At the r²SCAN+rVV10 level, a surface W atom (bonded to 10 W, and to O and Cu of the adsorbate; level with the adsorbate-free surface's top heavy atom) beside the adsorbed product of the step Cu(acac)2 → Cu(acac)* + acac* on bare W(110) (coverage 0.88 per nm²) (remark: the product may have lower forms) shows a shortest W–W bond of 2.66 Å, a longest W–W bond length of 3.29 Å, a W–O bond length to the adsorbate of 2.14 Å and a W–Cu bond length to the adsorbate of 2.53 Å.